Compound, Space group, System, Theory, Remark, Result
CdZn₃Se₄, "P4̄3m, no. 215", Fᵢ center, "r²SCAN, against HSE06's band edges", -, "defect's donor level, below the conduction-band bottom 1.85 eV; defect's acceptor level, above the valence-band top 0.24 eV; defect's deepest level, from the nearer band edge 0.24 eV"
Ga4TiO8, C2/m, interstitial Cl, "r²SCAN, against HSE06's band edges", -, "defect's donor level, below the conduction-band bottom 1.91 eV; defect's deepest level, from the nearer band edge 1.91 eV; defect's acceptor level, above the valence-band top 2.35 eV"
As2Se2S, C2/m, interstitial Al, a hydrogen-like model (on r²SCAN+rVV10's band mass), a hydrogen-like estimate, "defect's donor level, below the conduction-band bottom 0.00 eV"
Sr₃Ga₄O₉, "P1̄, no. 2", Agᵢ center, "r²SCAN, against HSE06's band edges", -, "defect's donor level, below the conduction-band bottom 0.64 eV; defect's deepest level, from the nearer band edge 0.64 eV; defect's acceptor level, above the valence-band top 3.99 eV"
Sc₃Ga₅O₁₂, "Ia3̄d, no. 230", Crᵢ center, "r²SCAN, against HSE06's band edges", -, "defect's donor level, below the conduction-band bottom 0.32 eV; defect's deepest level, from the nearer band edge 1.57 eV"
ZrO₂, "Pca2₁, no. 29", Nb_{Zr} center, "r²SCAN, against HSE06's band edges", -, "defect's donor level, below the conduction-band bottom 1.65 eV; defect's acceptor level, above the valence-band top 4.24 eV; defect's deepest level, from the nearer band edge 1.65 eV"
HfTiO4, P21212, interstitial Li, "r²SCAN, against HSE06's band edges", -, "defect's donor level, below the conduction-band bottom 0.54 eV; defect's deepest level, from the nearer band edge 0.54 eV"
SiB3, Imma, Sb on Si's site, a hydrogen-like model (on r²SCAN's band mass), a hydrogen-like estimate, "defect's donor level, below the conduction-band bottom 0.05 eV; defect's deepest level, from the nearer band edge 0.05 eV"
HfZrO₄, "P4̄m2, no. 115", Er_{Zr} center, "r²SCAN, against HSE06's band edges", -, "defect's donor level, below the conduction-band bottom 4.81 eV; defect's acceptor level, above the valence-band top 1.15 eV; defect's deepest level, from the nearer band edge 1.15 eV"
CdZnSi₂P₄, "I4̄, no. 82", Ag_{Cd} center, "r²SCAN, against HSE06's band edges", -, "defect's donor level, below the conduction-band bottom 1.93 eV; defect's deepest level, from the nearer band edge 0.63 eV; defect's acceptor level, above the valence-band top 0.63 eV; defect's classical barrier to capture 3.78 eV; peak energy of the acceptor's emission 1.38 eV"
Al₇BN₈, "Cm, no. 8", Sᵢ center, "r²SCAN, against HSE06's band edges", -, "defect's donor level, below the conduction-band bottom 3.44 eV; defect's acceptor level, above the valence-band top 3.34 eV; defect's deepest level, from the nearer band edge 1.75 eV"
CsBe₄(BO₃)₃, "Pnma, no. 62", Hᵢ center, "r²SCAN, against HSE06's band edges", -, "defect's donor level, below the conduction-band bottom 3.38 eV; defect's deepest level, from the nearer band edge 3.38 eV; defect's acceptor level, above the valence-band top 3.85 eV; formation energy of interstitial H⁺ at the valence-band top, from H2 gas -1.86 eV"